CrAg3S4 in P-43m, cubic
functional: MACE-MPA-0 (machine-learned potential)
speed of sound (longitudinal, polycrystalline): 2.614 km s⁻¹
transverse sound velocity vt of the polycrystalline aggregate: 1.223 km s⁻¹
Debye temperature derived from elastic moduli: 132.0 K

Mg6Si2NF in Fm-3m, cubic
functional: GGA-PBEsol
speed of sound (longitudinal, polycrystalline): 7.339 km s⁻¹
transverse sound velocity vt of the polycrystalline aggregate: 4.345 km s⁻¹
Debye temperature derived from elastic moduli: 574.3 K